Calculated properties

[PBE0-D3(BJ)//ωB97X-D3(BJ)] loss of a neutral Hf atom on electron ionization of gaseous Hf(SH) to leave SH⁺ and 2 free electrons (remark: not checked against measurements; an atom's spin-orbit lowering may be too small; the neutral has a lower form): thermochemical threshold energy at 0 K = 14.14 eV
[r2SCAN-D4//ωB97X-D3(BJ)] gas-phase CO⁺ formation via e⁻ + Mo(CO)4(PF3) → Mo(CO)3(PF3) + CO⁺ + 2e⁻ (remark: not checked against measurements): thermochemical threshold energy at 0 K = 15.62 eV
[B2GP-PLYP-D3(BJ)//ωB97X-D3(BJ)] gas-phase dissociative electron attachment e⁻ + iPr → CH3CH + CH3⁻, parent molecule: isopropyl radical (remark: not checked against measurements; a ground state's spin is unsure): thermochemical threshold energy at 0 K = 4.18 eV
[r2SCAN-D4//ωB97X-D3(BJ)] gas-phase dissociative ionization e⁻ + WOF4(NHMe2) → WOF4⁺ + HNMe2 + 2 e⁻ (remark: not checked against measurements): thermochemical threshold energy at 0 K = 13.74 eV
[CCSD(T)//ωB97X-D3(BJ)] gas-phase dissociative electron attachment e⁻ + InMe2(SMe) → InMe2 + SMe⁻ (remark: not checked against measurements): thermochemical threshold energy at 0 K = 1.37 eV
[PBE0-D3(BJ)//ωB97X-D3(BJ)] process BClBr(g) + e⁻ → BCl(g) + Br⁺(g) + 2e⁻ (remark: not checked against measurements): thermochemical threshold energy at 0 K = 14.76 eV
[B2GP-PLYP-D3(BJ)//ωB97X-D3(BJ)] dissociative electron attachment to gas-phase (GaF3)2 yielding GaF3⁻ and GaF3 (remark: not checked against measurements): thermochemical threshold energy at 0 K = 0.00 eV
[ωB97M-V//ωB97X-D3(BJ)] gas-phase ion-pair formation e⁻ + GeH3Et → GeH3⁻ + C2H5⁺ + e⁻ (remark: not checked against measurements): thermochemical threshold energy at 0 K = 9.50 eV
[r2SCAN-D4//ωB97X-D3(BJ)] gas-phase dissociative ionization e⁻ + SnMe3(SiMe3) → SnMe3⁺ + SiMe3 + 2 e⁻ (remark: not checked against measurements): thermochemical threshold energy at 0 K = 9.10 eV
[CCSD(T)//ωB97X-D3(BJ)] the gas-phase dissociative ionization e⁻ + MePO3H2 → CH2P(O)(OH)2 + H⁺ + 2 e⁻, parent molecule: methylphosphonic acid (remark: not checked against measurements): thermochemical threshold energy at 0 K = 18.01 eV
[PBE0-D3(BJ)//ωB97X-D3(BJ)] gas-phase fragmentation of ZnCl(O2CH) into separated O2CH⁺ (isomerized) and ZnCl⁻ ions by inelastic electron scattering (remark: not checked against measurements): thermochemical threshold energy at 0 K = 9.79 eV
[PBE0-D3(BJ)//ωB97X-D3(BJ)] SiH3⁻ formation from gaseous GeH(SiH3) by electron-induced ion-pair dissociation, leaving GeH⁺ (remark: not checked against measurements): thermochemical threshold energy at 0 K = 8.93 eV
[PBE0-D3(BJ)//ωB97X-D3(BJ)] gas-phase dissociative ionization e⁻ + AsH2(tBu) → AsH(tBu) + H⁺ + 2 e⁻ (remark: not checked against measurements): thermochemical threshold energy at 0 K = 16.65 eV
[B2GP-PLYP-D3(BJ)//ωB97X-D3(BJ)] the gas-phase ion-pair formation e⁻ + BBr2 → BBr⁺ + Br⁻ + e⁻ (remark: not checked against measurements): thermochemical threshold energy at 0 K = 9.10 eV
[B2GP-PLYP-D3(BJ)//ωB97X-D3(BJ)] gas-phase ion-pair formation e⁻ + Ru(allyl)I(CO)2 → Ru(allyl)I(CO)⁻ + CO⁺ + e⁻ (remark: not checked against measurements): thermochemical threshold energy at 0 K = 13.54 eV
[B2GP-PLYP-D3(BJ)//ωB97X-D3(BJ)] the gas-phase dissociative ionization e⁻ + WOBr4 → WOBr3 + Br⁺ + 2 e⁻ (remark: not checked against measurements): thermochemical threshold energy at 0 K = 13.99 eV
[r2SCAN-D4//ωB97X-D3(BJ)] gas-phase ion-pair formation e⁻ + Pd(allyl)(NH2) → Pd(NH2)⁻ + allyl⁺ + e⁻ (remark: not checked against measurements): thermochemical threshold energy at 0 K = 9.91 eV
[r2SCAN-D4//ωB97X-D3(BJ)] gas-phase dissociative electron attachment e⁻ + EtSH → CH3CHSH + H⁻, parent molecule: ethanethiol (remark: not checked against measurements): thermochemical threshold energy at 0 K = 3.03 eV
[PBE0-D3(BJ)//ωB97X-D3(BJ)] gas-phase dissociative ionization e⁻ + Si(OMe)2(OtBu) → Si(OMe)2 + OtBu⁺ (rearranged) + 2 e⁻ (remark: not checked against measurements): thermochemical threshold energy at 0 K = 8.78 eV
[ωB97M-V//ωB97X-D3(BJ)] the gas-phase dissociative electron attachment e⁻ + ReI → Re + I⁻ (remark: not checked against measurements; a ground state's spin is unsure): thermochemical threshold energy at 0 K = -1.23 eV
[ωB97M-V//ωB97X-D3(BJ)] the gas-phase dissociative ionization e⁻ + ZnH(SiMe3) → Zn(SiMe3)⁺ + H + 2 e⁻ (remark: not checked against measurements): thermochemical threshold energy at 0 K = 9.10 eV
[PBE0-D3(BJ)//ωB97X-D3(BJ)] gas-phase ion-pair formation e⁻ + Ta(NtBu) → Ta⁻ + NtBu⁺ (rearranged) + e⁻ (remark: not checked against measurements; an atom's spin-orbit lowering may be too small): thermochemical threshold energy at 0 K = 11.46 eV
[B2GP-PLYP-D3(BJ)//ωB97X-D3(BJ)] gas-phase dissociative ionization e⁻ + GeMeCl → GeCl + CH3⁺ + 2 e⁻ (remark: not checked against measurements): thermochemical threshold energy at 0 K = 12.44 eV
[r2SCAN-D4//ωB97X-D3(BJ)] the gas-phase dissociative ionization e⁻ + BCl(NMe2) → B(NMe2) + Cl⁺ + 2 e⁻ (remark: not checked against measurements): thermochemical threshold energy at 0 K = 17.17 eV
[PBE0-D3(BJ)//ωB97X-D3(BJ)] gas-phase DEA reaction AsF4 + e⁻ → AsF3⁻ + F (remark: not checked against measurements): thermochemical threshold energy at 0 K = 0.79 eV
[r2SCAN-D4//ωB97X-D3(BJ)] formation of the NbF3⁺/F⁻ ion pair in electron collisions with free NbF4 molecules (remark: not checked against measurements): thermochemical threshold energy at 0 K = 10.73 eV
[PBE0-D3(BJ)//ωB97X-D3(BJ)] gas-phase ion-pair formation e⁻ + CoCl2(tmeda) → CoCl(tmeda)⁺ + Cl⁻ + e⁻, tmeda: tetramethylethylenediamine (remark: not checked against measurements): thermochemical threshold energy at 0 K = 6.19 eV
[r2SCAN-D4//ωB97X-D3(BJ)] the gas-phase ion-pair formation e⁻ + WF5(NHMe) → WF4(NHMe)⁺ + F⁻ + e⁻ (remark: not checked against measurements): thermochemical threshold energy at 0 K = 9.39 eV
[B2GP-PLYP-D3(BJ)//ωB97X-D3(BJ)] gas-phase dissociative electron attachment e⁻ + GeH(NMe2)2 → GeH(NMe2)⁻ + NMe2 (remark: not checked against measurements): thermochemical threshold energy at 0 K = 1.10 eV
[ωB97M-V//ωB97X-D3(BJ)] the gas-phase dissociative electron attachment e⁻ + SbO2Br → SbOBr + O⁻ (remark: not checked against measurements): thermochemical threshold energy at 0 K = 0.63 eV
[r2SCAN-D4//ωB97X-D3(BJ)] gas-phase ion-pair formation e⁻ + SiHEt3 → SiHEt2⁺ + C2H5⁻ + e⁻ (remark: not checked against measurements): thermochemical threshold energy at 0 K = 10.38 eV
[PBE0-D3(BJ)//ωB97X-D3(BJ)] gas-phase dissociative ionization e⁻ + ZnMe(CH2tBu) → ZnMe + CH2tBu⁺ (rearranged) + 2 e⁻ (remark: not checked against measurements): thermochemical threshold energy at 0 K = 9.30 eV